| Formula | System | Functional | Remark | E$_{vac}$ − E$_{VBM}$ [eV] |
|---|---|---|---|---|
| CdSnSeTe | sheet, +1% biaxial strain in its plane | DFT (LDA) | doubtful | 4.86 |
| WMoO6 | sheet | DFT-PBEsol | doubtful | 8.21 |
| ordered SnSe$_{0.5}$Te$_{0.5}$ | isolated sheet | DFT-r2SCAN | - | 4.42 |
| GeSc$_2$Se$_4$ | isolated sheet | TASK | doubtful | 5.06 |
| ordered HfS$_{0.5}$Se$_{1.5}$ | isolated sheet | HSE03 | - | 6.12 |
| SnMoS4 | sheet | DFT (LDA) | - | 6.10 |
| ordered Sb$_2$S$_{1.5}$Se$_{1.5}$ | isolated sheet | SCAN | doubtful | 5.64 |
| GeSb$_2$Te$_4$ | isolated sheet, uniaxially strained by -1% along a shortest lattice vector | HSE06@PBE | doubtful | 5.10 |
| Sb$_2$S$_3$ | isolated sheet | DFT-PBEsol | - | 5.58 |
| titanium sulfide TiS$_2$ | isolated sheet, with the lattice vectors of HfS$_2$ | DFT-PBEsol | - | 6.28 |
| SnMgSSe | sheet, +1.5% biaxial strain in its plane | DFT-r2SCAN | doubtful | 5.96 |
| zinc chloride ZnCl$_2$ | isolated sheet, ε$_{biax}$ = +1.5% in plane | HSEsol | - | 8.85 |
| USbAsO$_6$ | isolated sheet, ε$_{biax}$ = +1% in plane | HISS | doubtful | 7.36 |
| PuI3 | sheet | LDA+U+SOC | - | 5.66 |
| ordered GeSe$_{0.5}$Te$_{0.5}$ | isolated sheet, uniaxially strained by +3% along a shortest lattice vector, transverse dimensions unchanged | HSE12s | doubtful | 4.65 |
| zinc indium sulfide ZnIn$_2$S$_4$ | isolated sheet | DFT-r2SCAN | doubtful | 6.55 |
| In$_2$Si$_2$P$_3$Br$_3$ | isolated sheet | DFT-r2SCAN | doubtful | 6.04 |
| SnGeS3 | sheet, +1% biaxial strain in its plane | DFT-r2SCAN | - | 6.03 |
| GeBi2Se4 | sheet | TASK | doubtful | 4.80 |
| As4S3Te3 | sheet, -3% biaxial strain in its plane | HSE06@PBE | doubtful | 5.88 |
| tin sulfide SnS$_2$ | isolated sheet, ε$_{biax}$ = +3% in plane | DFT (LDA) | - | 7.12 |
| Al$_2$Si$_2$P$_3$Br$_3$ | isolated sheet | WC | doubtful | 6.08 |
| NbSe$_2$Cl$_2$ | isolated sheet, +1% in-plane uniaxial strain perpendicular to the shortest lattice vector | DFT-r2SCAN | - | 5.50 |
| GaB$_3$N$_2$P$_2$ | isolated sheet, +1% in-plane uniaxial strain perpendicular to the shortest lattice vector | DFT-PBEsol | - | 5.12 |